Computed values

[GeCl3(OH)] in water, tetrahedral configuration, multiplicity 1 by B3LYP-D4/C-PCM with 12 explicit outer waters (remark: a structure keeps a stray imaginary mode) => average germanium–chlorine bond length 2.152 Å, mean Ge–O(hydroxo) distance 1.747 Å, number of hydrogen bonds donated to outer-sphere water molecules 1, H-bond count with outer waters (solute as acceptor) 2
(101) face of alpha-cristobalite (SiO2) bearing 4.9 fluorine atoms per square nanometer, surface Si atom (bonded to 4 O; 2.4 Å below the surface's top heavy atom; one of 4 alike) by r2SCAN ΔSCF on r2SCAN+rVV10 geometries (remark: its lab check passed, but had no case like this) => binding energy Eb of the silicon 2p3/2 level with respect to the vacuum level on a scale anchored to one measured peak 109.81 eV, Si 2p3/2 core-level shift with respect to the substrate line 0.03 eV, initial-state contribution to the Si 2p3/2 core-level shift relative to the substrate peak 0.00 eV, relaxation contribution to the Si 2p3/2 chemical shift with respect to the substrate peak 0.03 eV
otherwise hydrogen-terminated Ge(110) surface, reaction SiH2I2(g) → SiH2I* + I* (dissociative adsorption) at two bonded surface atoms (bare Ge and bare Ge), 1.36 nm² supercell by HSE06-D3(BJ)//r2SCAN+rVV10 (remark: r2SCAN+rVV10 missed its lab check on barriers) => Ea from the adsorbed state 0.14 eV, transition-state energy relative to the separated reactants -0.66 eV, Ea,rev 1.79 eV, energetic span of the reaction path (largest rise from any state to a later one) 0.14 eV
monoclinic (P21/c) HfO2 with Ti on 3.12% of the cation sites, stress-free, one quasi-random Hf31TiO64 cell by r2SCAN meta-GGA (remark: not checked against measurements) => average ion-clamped dielectric constant ε∞ 4.61
amorphous HfO2 with 6.7 OH per nm², reaction Hf(NMe2)4 → HfC8H24N4(H)* (in which the surface's O-H bond parts, with what it took from the surface in brackets; Hf(NMe2)4 = tetrakis(dimethylamido)hafnium) at a full inhibitor layer of (diethylamino)trimethylsilane (bound by SiMe3(NEt2) + H* → SiC3H9* + C4H11N; 2.5 per nm²), less one molecule per cell,, 1.19 nm² cell, gas at 10 Pa by transition-state theory on HSE06-D3(BJ)//r2SCAN+rVV10 (remark: not checked against measurements; one patch of a glass that a learned potential made; with estimated vibrations) => log10 k_fwd (k_fwd in s⁻¹, adsorbed reactant) at 250 °C 5.6
W at the Σ11 (113)[1-10] symmetric tilt grain boundary in fcc Rh, 1.19 solute atoms per nm² by DFT (PBEsol) (remark: the same calculation in r2SCAN missed its lab check; the solute's site lies off the boundary plane) => solute segregation energy from its most stable site in bulk Rh to the most favourable segregation site (negative for exothermic segregation) -0.01 eV
TiN(111), with a full layer of O in the places of the next N, and H on one O in three, carrying the product of O-H* + RuCp2 → O-Ru(C5H5)* + CpH, reaction Ru(C5H5)* + H2 → RuH(C5H5)* + H* (with that H on an atom that held the fragment), 0.93 nm² cell, gas at 10 Pa by transition-state theory on optB88-vdW//r2SCAN+rVV10 (remark: not checked against measurements; the product can fall back, so it assumes a further step that takes 1 s) => log10 of the net turnover frequency in s⁻¹ at 150 °C, neglecting competing reactions -18.1, log10 of the net turnover frequency in s⁻¹ at 250 °C, neglecting competing reactions -16.7, log10 of the net turnover frequency in s⁻¹ at 350 °C, neglecting competing reactions -15.8, log10 of the net turnover frequency in s⁻¹ at 450 °C, neglecting competing reactions -15.1
amorphous TiO2 with 4.1 OH/nm², reaction Ru(tmm)(CO)3 → Ru(tmm)(CO)2* + CO (Ru(tmm)(CO)3 = tricarbonyl(trimethylenemethane)ruthenium) at a full inhibitor layer of bis(dimethylamino)dimethylsilane (bound by SiMe2(NMe2)2 + H* → SiC4H12N* + C2H7N; 2.0 per nm²), surface cell area 1.46 nm² by rev-vdW-DF2//r2SCAN+rVV10 (remark: not checked against measurements; one patch of a glass that a learned potential made) => transition-state energy relative to the separated reactants 1.50 eV, activation barrier relative to the adsorbed state 2.00 eV, transition-state energy difference between the inhibited and uninhibited surfaces (inhibited − uninhibited, each at its best site) 0.45 eV, ΔE_rxn (separated reactants → adsorbed products) 1.31 eV, net reaction energy with reactants and products at infinite separation 1.53 eV
Hf atom in an interstitial position near the boundary between monoclinic HfO2(001) and amorphous SiO2, z = 1.1 Å into a-SiO2 (z = 0 at interface 2), nearest bonded atoms 5 O at q = +4 and 6 O at q = -2 by HSE06 hybrid DFT (remark: one site in one model; a metastable level; includes a wider rearrangement of the stack; the defect moves or rebonds away from this site; this method missed its lab check; includes rebonding) => vertical level above the valence band of monoclinic HfO2, charge +3 to +2 4.35 eV, reorganization energy in the final charge state, q = +3 → +2 1.88 eV, configuration-coordinate difference ΔQ between the +3 and +2 charge states 16.2 amu^½ Å
N dangling bond (back-bonded to two Si) near the SiO2/Si3N4 interface, 6.6 Å from interface 2 on the amorphous Si3N4 side by TASK (remark: one site in one model; shallow levels aren't counted) => preferred charge state for a Fermi level at the valence band top of amorphous Si3N4 1 e, stable charge state at the CBM of amorphous Si3N4 -1 e
amorphous InGaZnO4 of low density (4.75 g/cm³), O atom (bonded to 1 In and 2 Ga; 2.24 Å from the defect) at an O vacancy holding one H (charge -1; as H on metal; the missing O was bonded to 1 In and 2 Ga; nearest metals Ga at 1.6 Å, Ga at 1.8 Å, In at 2.3 Å, Zn at 3.2 Å and Zn at 3.2 Å) by r2SCAN meta-GGA (remark: not checked against measurements; a learned potential made the glass; metals trap two of the electrons, and in HSE06 such forms are almost never as stable as charge +1; without the cell's charged background, about 0.2 eV higher per unit of positive charge; with the core hole its sign may differ) => initial-state ΔBE(O 1s) vs. the O mean in the defect-free film -0.04 eV, initial-state oxygen 1s core-electron binding energy minus that of the same atom without the defect -0.04 eV
the reaction Ta(NH3)F4* → Ta(NH3)F3* + F* on N-terminated ε-TaN(10-11) by rev-vdW-DF2 (remark: this method missed its lab check; the barrier may be too low, as DFT didn't follow the whole path) => intrinsic activation energy of the surface step, from the adsorbed reactant 0.23 eV
polar orthorhombic (Pca21) ZrO2, (001) film at 0% biaxial strain by HSE06 on r2SCAN+rVV10 geometries (remark: not checked against measurements) => computed energy gap 5.52 eV
gaseous tris(methylcyclopentadienyl)scandium (Sc(MeCp)3), Sc atom (bonded to 15 C), free gas-phase molecule by PBEsol ΔSCF on r2SCAN+rVV10 geometries (remark: its lab check passed, but lacked some of these elements; its calibration, in a metal, may not carry over; less sure for a transition metal in a compound) => binding energy Eb of the scandium 2p3/2 level with respect to the vacuum level on a scale anchored to one measured peak 405.26 eV
gas-phase dissociative electron attachment e⁻ + SiMe2(OMe) → SiMe(OMe) + CH3⁻ by r2SCAN-D4//ωB97X-D3(BJ) (remark: not checked against measurements) => thermochemical onset at 0 K 2.42 eV
clean C54-TiSi2(001), surface Ti atom (bonded to 8 Si, and to Cl of the adsorbate; 0.1 Å above the adsorbate-free surface's top heavy atom) beside intact adsorbed HfCl4, at a coverage of 0.64/nm² by r2SCAN ΔSCF on r2SCAN+rVV10 geometries (remark: its lab check passed, but had no case like this; the thin slab distorts; the surface is metastable, as it has a lower form; partly dissociated, with a bond stretched by over 18%) => Ti 2p3/2 core-level shift with respect to the substrate line 0.76 eV, initial-state contribution to the Ti 2p3/2 core-level shift relative to the substrate peak 1.20 eV, relaxation contribution to the Ti 2p3/2 chemical shift with respect to the substrate peak -0.44 eV
a-InGaO (In:Ga = 1:5), Ga atom (bonded to 5 O at 1.81 to 2.09 Å), defect-free, melt-quenched sample 2 by HSE06 on r2SCAN geometries (remark: such values missed their lab check; a learned potential made the glass) => quadrupole interaction constant C_Q of the ⁷¹Ga nucleus -26.2 MHz
polar orthorhombic (Pca2_1) Hf0.5Zr0.5O2, Si on 6.25% of cation sites, uncompensated O vacancies on 3.12% of O sites, 0 GPa, one Hf15Zr15Si2O62 quasirandom supercell, spatially uniform +P to −P switching, cross-plane oxygen motion through Pbcm by r2SCAN+rVV10 (remark: the polar phase is strongly distorted) => mean anion shift relative to the cation sublattice 0.815 Å, effective charge per anion over the polarization reversal path -2.06 e
anatase cell of 8 TiO2 units in which aluminum replaces 4 of the titanium atoms and 2 oxygen atoms are missing, relaxed to zero stress, lowest-energy configuration sampled, SG P1, axes as in ideal anatase, a ≤ b by DFT-LDA (remark: not checked against measurements; the anatase cell is probably only metastable; the anatase cell is partly reconstructed; an anion lies between two sites, so this means little; includes local shifts around the defects) => average a-axis polar displacement of titanium atoms 0.007 Å, average Ti polar off-centering along b 0.238 Å, polar displacement parallel to c averaged over titanium sites 0.147 Å, ionic dipole moment per unit volume from formal charges 38.8 μC/cm²
gas-phase reaction Nb(OMe)5 → Nb(OMe)4 + OMe by a collision-limit estimate on CCSD(T)//PBE0-D3(BJ) (remark: not checked against measurements) => log10 of an upper bound on the high-pressure rate constant in s⁻¹ at 200 °C -23.3, log10 of an upper bound on the high-pressure rate constant in s⁻¹ at 300 °C -15.9, log10 of an upper bound on the high-pressure rate constant in s⁻¹ at 400 °C -10.8
3C-SiC [F-43m], Li on Si's site, neutral, 3 unpaired electrons, 1e20 defects/cm³ by HSE06 (partly with r2SCAN force constants) + T-matrix and Boltzmann transport (remark: the same calculation in r2SCAN missed its lab check; leaves out scattering by the defect's spin or reorientation; the change in the bonds probably reaches beyond the atoms calculated; from a small supercell, whose images affect the defect strongly) => average phonon-defect scattering rate at 2 THz due to force-constant changes only 0.48 ns⁻¹, average phonon-defect scattering rate at 3 THz due to force-constant changes only 3.2 ns⁻¹, average phonon-defect scattering rate at 4 THz due to force-constant changes only 31 ns⁻¹, average phonon-defect scattering rate at 6 THz due to force-constant changes only 71 ns⁻¹, average phonon-defect scattering rate at 8 THz due to force-constant changes only 130 ns⁻¹, average phonon-defect scattering rate at 12 THz due to force-constant changes only 130 ns⁻¹
an O vacancy near the interface of amorphous HfO2 on amorphous In3GaZn2O8, 2.8 Å into the amorphous In3GaZn2O8 from interface 2, total charge +1, reaction: H in the O vacancy → the vacancy + H on a nearby anion by HISS (remark: one path at one site in one model; the reactants have a lower arrangement; the products have a lower arrangement; not checked against measurements) => ΔE_rxn 0.39 eV
amorphous Ga-Zn oxide (Ga:Zn = 1:1), O atom (neighbours Ga at 1.85 Å (which has 4 O), Ga at 1.85 Å (3 O), Zn at 1.96 Å (4 O); 3.36 Å from the defect) at an O vacancy (charge +1; the missing O was bonded to 3 Ga; nearest metals Ga at 1.8 Å, Ga at 2.0 Å, Ga at 2.1 Å, Zn at 3.3 Å and Zn at 3.6 Å) by r2SCAN meta-GGA (remark: not checked against measurements; a learned potential made the glass; this form is never the stable one in HSE06) => A_iso(¹⁷O) -67.7 MHz, principal value of A(¹⁷O) with the smallest magnitude -54.3 MHz, ¹⁷O hyperfine tensor eigenvalue of second-largest magnitude -54.8 MHz, ¹⁷O hyperfine tensor eigenvalue of greatest magnitude -94.0 MHz
gaseous SiCl2Br, name: bromodichlorosilyl radical by ωB97M-V without VV10//ωB97X-D3(BJ) (remark: not checked against measurements) => orientationally averaged static electronic polarizability 11.5 Å^3
zinc-blende BP [F-43m], As on B's site, charge +2, no free-carrier scattering, 1e20 defects/cm³ by r2SCAN + T-matrix and Boltzmann transport (remark: this method missed its lab check on dopants that give free carriers) => phonon heat conductivity at a temperature of 200 K 264 W/(m K), phonon heat conductivity at a temperature of 400 K 128 W/(m K), phonon heat conductivity at a temperature of 600 K 90.3 W/(m K)
reaction Ru(acac)3* → Ru(CH3C(O)CHC(CH2)O)(acac)2* + H* on Ru(0001) precovered with 12.6 Si per nm², 1.59 nm² cell, acac: acetylacetonate by r2SCAN+rVV10//rev-vdW-DF2 (remark: the same calculation in rev-vdW-DF2 missed its lab check on clean surfaces' barriers; the layer has a lower arrangement that the search missed; the barrier may be far too high, as the path may not begin at the reactant's lowest pose; the surface itself rearranges; the layer rearranges into a lower form than its reference; the search may have missed a lower arrangement of the layer; only an estimate, as no saddle converged) => ETS − E(gas-phase reactant) -0.90 eV
H_i in a-In-Ga-Zn-O (In:Ga:Zn = 2:1:3), q = -1, H attached to an O that binds Zn at 1.98 Å, In at 2.17 Å and In at 2.21 Å, with the second-nearest O 1.53 Å from H by r2SCAN meta-GGA (remark: a learned potential made the glass; this method's wavenumbers just missed their lab check) => harmonic O–H stretch wavenumber 2768 1/cm, r(O–H) 1.012 Å, Bader atomic charge of H 0.63 e
reaction IrH(PF3)4(g) + SiCl4(g) + 3/2 H2(g) → IrSi(s) + 4 PF3(g) + 4 HCl(g) by ωB97M-V with measured sublimation enthalpies and rev-vdW-DF2's formation energy of the solid (remark: this method missed its lab check) => ΔH_298K for the reaction 4.10 eV
dissociative electron attachment to gas-phase FeOF2 yielding FeOF⁻ + F by ωB97M-V//ωB97X-D3(BJ) (remark: not checked against measurements; unsure, as CCSD(T) disagrees; the double hybrid and the other functionals disagree) => thermochemical onset at 0 K 0.89 eV
gaseous SiH2(CO)⁺, doublet, cation of: carbonyldihydridosilicon by ωB97X-D3(BJ) => Hirshfeld atomic charge of Si 0.58 e, partial charge per H atom (Hirshfeld) 0.02 e, Hirshfeld partial charge on the carbonyl (CO) ligand 0.37 e, Hirshfeld spin population on the Si atom 0.75, Hirshfeld atomic spin population of each H 0.04, spin population (Hirshfeld) of coordinated CO 0.16
N-for-O substitution in amorphous In-Ga oxide with 3 In to every 1 Ga, site: O, original bond lengths: O–Ga 1.89 and 1.98 Å, O–In 2.15 and 2.45 Å by DD-PBE0 (remark: a learned potential made the glass; not checked against measurements, and a related check on crystals missed; a single hole may be bound too weakly; one site in one model) => (+1/0) defect level below the bottom of the conduction band 0.25 eV, (0/-1) defect level below the bottom of the conduction band 1.02 eV, (+1/0) defect level above the top of the valence band 2.75 eV, (0/-1) defect level above the top of the valence band 1.98 eV
gas-phase reaction MoO2I2 + H2 → MoO2HI + HI by ωB97M-V//PBE0-D3(BJ) (remark: not checked against measurements) => reaction enthalpy ΔHr at T = 298 K 115.3 kJ mol⁻¹, ΔG_rxn at 298 K and 1 bar 105 kJ mol⁻¹, ΔG_rxn at 500 K and 1 bar 97 kJ mol⁻¹, ΔG_rxn at 700 K and 1 bar 90 kJ mol⁻¹